Q: What does LDA give for neutral F_i in diamond-cubic Ge in No. 227 (periodic cell with 32 atoms)?
A: The density of states within about 0.4 eV of the Fermi level is 0.112 states/eV per atom.

Q: What does PBE give for platinum molybdenum telluride (PtMo3Te8) in No. 25?
A: The calculated band gap is 0.0 eV.

Task: estimate the PBEsol result for an ultrathin sheet of Bi4Sb2Te9.
Answer: lattice constant a 4.312 Å, lattice constant b 11.40 Å and height between the outermost atoms 7.535 Å

Q: What does LDA give for BiSbTe3 in No. 10 (remark: doubtful: it includes the strain energy of another functional's geometry)?
A: The energy of formation is -0.2 eV/atom.

Q: What does MACE-MPA-0 (machine-learned potential) give for Te_Br in Th2N2BrCl in No. 11 (substitution level 1/4)?
A: The substitution energy is 1.4 eV.

Task: estimate the PBEsol result for Ba2BiSbO4Cl2 in No. 38.
Answer: mean electronic relative permittivity 4.256 and long-wavelength refractive index (mean over directions) 2.063

Q: What does Tersoff (force field) give for the wurtzite GaAs (10-10) surface in No. 186 (thickness t = 13.9 Å)?
A: The surface energy is 0.8 J/m2.
As measured, GaAs (F-43m) has a surface energy of 0.76 J/m² ((110) face, fracture surface energy).

Task: estimate the LAK result for cadmium mercury zinc sulfide (CdHgZn2S4) in No. 160 (remark: doubtful: it includes the strain energy of another functional's geometry).
Answer: energy of formation -0.8 eV/atom